Simulation summary

Task: estimate the PBEsol+D3(BJ) result for ordered CsCl0.5Br0.5 (P4/mmm) ((001) plane strained biaxially by +3%).
Answer: electron effective mass m* 0.35 m_0

Q: What does SCAN give for Ba2SnZrO6 (P4/mmm)?
A: The electron effective mass m* is 0.32 m_0.

Task: estimate the DFT-PBEsol result for Pb2SnTiO6 (Fm-3m) ((001) plane strained biaxially by -1.5%).
Answer: electron effective mass m* 0.27 m_0

Task: estimate the WC result for BaSnGe3O9 (P-6c2) (under 8 GPa).
Answer: electron effective mass m* 0.42 m_0